Calculated properties

| Crystal | Symmetry | System | Functional | Remark | Result |
|---|---|---|---|---|---|
| wurtzite GaN | P63mc | B on Ga's site next to interstitial Be, charge +2, Cs symmetry, local vibrational mode: the 9th highest of 13, in a phonon gap | r2SCAN | - | fractional contribution of the defect's boron atom to the kinetic energy of the mode 0.02; mode KE fraction on one Ga (2.45 Å from defect Be) 0.02 |
| 3C-gallium phosphide | - | oxygen dopant on a phosphorus site neighboring a hydrogen interstitial defect, charge 0, C3v symmetry, local vibrational mode: the highest of 4, mainly a stretch of Ga-H | r2SCAN | the cell may be too small | fractional contribution of the defect's hydrogen atom to the kinetic energy of the mode 0.99; angular deviation from ⟨111⟩ of the motion of the hydrogen atom in the defect 0 ° |
| ordered Hf0.5Zr0.5O2 | Pc | aluminum dopant on a hafnium site neighboring a carbon dopant on an oxygen site, polar orthorhombic phase, Hf and Zr in alternate (001) planes, charge +3, at a 3-fold site of O, C1 symmetry, local vibrational mode: the 3rd highest of 3 | r2SCAN | may lie within the host's longitudinal optical band | mode kinetic energy fraction on O at 1.30 Å from the defect's C 0.38; mode kinetic energy fraction on O at 1.29 Å from the defect's C 0.36; fractional contribution of the defect's carbon atom to the kinetic energy of the mode 0.18; fractional contribution of the defect's aluminum atom to the kinetic energy of the mode 0.05 |
| baddeleyite (zirconia) | - | germanium dopant on a zirconium site neighboring a nitrogen dopant on an oxygen site, charge +4, at a 3-fold site of O, C1 symmetry, local vibrational mode: the highest of 2, mainly a stretch of O-N | r2SCAN | - | fractional contribution of the defect's nitrogen atom to the kinetic energy of the mode 0.56; mode kinetic energy fraction on O at 1.29 Å from the defect's N 0.39; mode kinetic energy fraction on O at 1.35 Å from the defect's N 0.04 |
| cubic indium oxide | - | nitrogen dopant on an oxygen site neighboring a tin dopant on an indium site, charge +1, C1 symmetry, local vibrational mode: the only one | r2SCAN | may lie within the host's longitudinal optical band | fractional contribution of the defect's nitrogen atom to the kinetic energy of the mode 0.59; squared amplitude of the normalized mass-weighted eigenvector on an O atom close to the defect 0.17; angular deviation from ⟨110⟩ of the motion of the nitrogen atom in the defect 15 ° |
| alpha-alumina | R-3c | beryllium dopant on an aluminum site, charge +2, C3 symmetry, local vibrational mode: the only one, 2-fold degenerate | r2SCAN | the ground state's spin is unsure; may lie within the host's longitudinal optical band | fractional contribution of the defect's beryllium atom to the kinetic energy of the mode 0.60; highest single-atom kinetic energy fraction of the mode among 3 O neighbors at 1.58 Å from the defect Be atom 0.08; kinetic energy distribution (KED) fraction for the 2nd most contributing of 3 O atoms located 1.58 Å from the defect Be 0.08; fractional contribution to the mode's kinetic energy from the 3rd largest contributor of 3 oxygen atoms 1.58 Å from the defect's beryllium 0.08 |
| CuAu-I ordered In0.5Ga0.5As | - | sulfur dopant on an arsenic site neighboring a vacant gallium site, In and Ga in alternate (001) planes (the real alloy is mostly random), charge -2, Cs symmetry, local vibrational mode: the highest of 2, mainly a stretch of Ga-S | r2SCAN | - | fractional contribution of the defect's sulfur atom to the kinetic energy of the mode 0.78; mode KE fraction on one Ga (2.37 Å from defect S) 0.14; inclination to the c axis of the motion of the sulfur atom in the defect 39 ° |
| zinc-blende indium phosphide | - | beryllium dopant on an indium site neighboring a magnesium dopant on an indium site, charge 0, Cs symmetry, local vibrational mode: the 4th highest of 11 found about its light atoms, mainly a stretch of P-Mg | r2SCAN | the defect has a further local mode, which wasn't calculated; further local modes may be missing | fractional contribution of the defect's magnesium atom to the kinetic energy of the mode 0.45; mode KE fraction on one P (2.50 Å from defect Mg) 0.28; kinetic energy fraction of the mode localized on the larger contributor of the 2 P neighbors at 2.47 Å from the defect Mg 0.10; squared amplitude of the normalised mass-weighted eigenvector on a P atom 2.47 Å from the defect Mg, smaller of 2 such values 0.10; angular deviation from ⟨111⟩ of the motion of the magnesium atom in the defect 23 ° |
| hexagonal lanthanum oxide | P-3m1 | nitrogen dopant on an oxygen site, charge -1, at a 4-fold site of O, C3v symmetry, local vibrational mode: the only one, 2-fold degenerate | r2SCAN | may lie within the host's longitudinal optical band | fractional contribution of the defect's nitrogen atom to the kinetic energy of the mode 0.57 |
| 2H-tungsten disulfide | - | carbon dopant on a sulfur site neighboring a vacant tungsten site, 2H polytype, at the measured lattice, charge 0, C1 symmetry, local vibrational mode: the 5th highest of 6, mostly of atoms other than the defect's C, in a phonon gap | r2SCAN | - | mode kinetic energy fraction on S at 1.80 Å from the defect's C 0.40; mode kinetic energy fraction on S at 1.81 Å from the defect's C 0.18; modal KE fraction (nearby S, higher value of 2) 0.10; mode kinetic energy fraction on S at 1.79 Å from the defect's C 0.05; mode KE fraction on one W (2.21 Å from defect C) 0.05; fractional contribution of the defect's carbon atom to the kinetic energy of the mode 0.03 |
| cubic gallium arsenide | - | nitrogen dopant on an arsenic site neighboring a tellurium dopant on an arsenic site, charge +1, Cs symmetry, local vibrational mode: the highest of 3, mainly a stretch of Ga-N | r2SCAN | - | fractional contribution of the defect's nitrogen atom to the kinetic energy of the mode 0.94; mode KE fraction on one Ga (2.03 Å from defect N) 0.04; angular deviation from ⟨111⟩ of the motion of the nitrogen atom in the defect 10 ° |